Simulation summary

formula	theory	remark	result
dissociation of adsorbed C$_{2}$H$_{2}$ into CHC* and H* on Si-terminated NbSi$_{2}$(10$\bar{1}$2)	harmonic transition-state theory on RPBE//rev-vdW-DF2	-	log10 of the forward rate constant in s⁻¹ (200 °C) 3.0; log10 of the forward rate constant in s⁻¹ (300 °C) 4.8; log10 of the forward rate constant in s⁻¹ (400 °C) 6.0; log10 of the backward rate constant in s⁻¹ (300 °C, per site at unit coverages) 4.2; log10 of the reaction probability per collision from the gas (300 °C) 0.0
the reaction MoO(OH)* → MoO* + OH* on Mo(321)	harmonic transition-state theory on RPBE//rev-vdW-DF2	-	log10 of the forward rate constant in s⁻¹ (200 °C) 6.9; log10 of the forward rate constant in s⁻¹ (300 °C) 8.0; log10 of the forward rate constant in s⁻¹ (400 °C) 8.7; log10 of the backward rate constant in s⁻¹ (300 °C, per site at unit coverages) 2.7
the reaction Si3H8* + Br* → SiH3SiH2SiH2* + HBr* on Si-terminated ZrSi2(021) (axes c < a < b)	harmonic transition-state theory on r2SCAN+rVV10//rev-vdW-DF2	the same calculation in rev-vdW-DF2 missed its lab check on barriers; a pose with a barely broken bond is lower	log10 of the forward rate constant in s⁻¹ (200 °C, per site at unit coverages) -6.7; log10 of the forward rate constant in s⁻¹ (300 °C, per site at unit coverages) -3.2; log10 of the forward rate constant in s⁻¹ (400 °C, per site at unit coverages) -0.8
the reaction CH3CH(CH2)NC(CH3)NCH(CH3)CH3* → CH3CH(CH3)NC(CH3)NC(CH2)CH3* + H* on Co/Si-terminated CoSi(100)	harmonic transition-state theory on RPBE//rev-vdW-DF2	the barrier may be too low, as DFT didn't follow the whole path	log10 of the forward rate constant in s⁻¹ (200 °C) 4.1; log10 of the forward rate constant in s⁻¹ (300 °C) 5.7; log10 of the forward rate constant in s⁻¹ (400 °C) 6.8; log10 of the backward rate constant in s⁻¹ (300 °C, per site at unit coverages) 5.0
formation of TiI3* and H2* from TiHI3* and H* on Al-terminated γ-TiAl(110)	harmonic transition-state theory on r2SCAN+rVV10//rev-vdW-DF2	the same calculation in rev-vdW-DF2 missed its lab check on barriers; the saddle is only one stage's, and another may be higher; a lower path, on which other bonds change too, may exist; DFT didn't follow the whole path; the slab's lower magnetic state isn't used	log10 of the forward rate constant in s⁻¹ (200 °C, per site at unit coverages) -1.8; log10 of the forward rate constant in s⁻¹ (300 °C, per site at unit coverages) 0.9; log10 of the forward rate constant in s⁻¹ (400 °C, per site at unit coverages) 2.8; log10 of the backward rate constant in s⁻¹ (300 °C, per site at unit coverages) 7.1
SiI transfer from adsorbed cyclo[C(CH$_{2}$CH$_{3}$)(SiI)CHCHCHCH] to the Si-terminated IrSi(011) surface (axes b < a < c) to leave adsorbed EtCp	harmonic transition-state theory on r2SCAN+rVV10//rev-vdW-DF2	the same calculation in rev-vdW-DF2 missed its lab check on barriers	log10 of the forward rate constant in s⁻¹ (200 °C) 3.4; log10 of the forward rate constant in s⁻¹ (300 °C) 5.1; log10 of the forward rate constant in s⁻¹ (400 °C) 6.3
dissociation of adsorbed Mo(NH$_{2}$)(CO) into adsorbed Mo(NH)(CO) and H on Mo/N-terminated β-Mo$_{2}$N(001)	harmonic transition-state theory on RPBE//rev-vdW-DF2	-	log10 of the forward rate constant in s⁻¹ (200 °C) -1.9; log10 of the forward rate constant in s⁻¹ (300 °C) 0.7; log10 of the forward rate constant in s⁻¹ (400 °C) 2.6; log10 of the backward rate constant in s⁻¹ (300 °C, per site at unit coverages) 1.4
the reaction CpH* → (Cp)* + H* on Ni-terminated δ-Ni2Si(100) (axes b < a < c)	harmonic transition-state theory on rev-vdW-DF2	this method missed its lab check on barriers	log10 of the forward rate constant in s⁻¹ (200 °C) 3.8; log10 of the forward rate constant in s⁻¹ (300 °C) 5.5; log10 of the forward rate constant in s⁻¹ (400 °C) 6.7; log10 of the backward rate constant in s⁻¹ (300 °C, per site at unit coverages) 6.4; log10 of the reaction probability per collision from the gas (300 °C) 0.0